Computed values

Crystal, System, Functional, Remark, "Core-level Hf 4f7/2 binding energy (from the vacuum level of the adsorbate-free surface, calibrated to one measured line) [eV]"
"hydroxylated m-HfO2(-111) surface with terminal OH, bridging OH and H2O coverages of 2.3, 2.3 and 2.3 nm⁻²", "surface Hf atom (bonded to 6 O, and to O of the adsorbate; 1.9 Å below the adsorbate-free surface's top heavy atom) beside intact adsorbed acetic acid, adsorbed at an areal density of 0.76/nm²", r2SCAN ΔSCF on r2SCAN+rVV10 geometries, "its lab check passed, but had no case like this; its calibration, in a metal, may not carry over; at best metastable, as a reacted form is lower; less sure for a transition metal in a compound", 21.22